First-principles data

According to DFT (r2SCAN), Ni2CoGa [C2/m, monoclinic] has an electrons per atom (filled shells, Ni 3d) of 8.9, a band centre from the Fermi level (filled shells, Ni 3d) of -2.09 eV, an electrons per atom (filled shells, Co 3d) of 7.8, a band centre from the Fermi level (filled shells, Co 3d) of -2.70 eV, an electrons per atom (filled shells, Ga 4s) of 1.3 and a band centre from the Fermi level (filled shells, Ga 4s) of -7.79 eV.
According to r²SCAN+U shifted to the HSE06 gap, BaMnF4 [I41/amd, tetragonal] has a refractive index at 589 nm (across c) of 1.43 and a refractive index at 589 nm (along c) of 1.46. In the lab, BaMnF4 (Cmc21) shows a refractive index of 1.505 (at 589 nm, greatest principal value) and a refractive index of 1.499 (at 589 nm, middle principal value).
At the DFT (r2SCAN) level, Ba2Zn3Ga4Ge [P-4m2, tetragonal] shows an electrons per atom (filled shells, Ga 4p) of 2.8, a band centre from the Fermi level (filled shells, Ga 4p) of -2.55 eV, an electrons per atom (filled shells, Ge 4s) of 1.4, a band centre from the Fermi level (filled shells, Ge 4s) of -8.39 eV, an electrons per atom (filled shells, Ge 4p) of 3.0 and a band centre from the Fermi level (filled shells, Ge 4p) of -3.28 eV.
According to DFT (r2SCAN), Cs3NbF7 [Cm, monoclinic] has a volume of 22.4 Å³ per atom.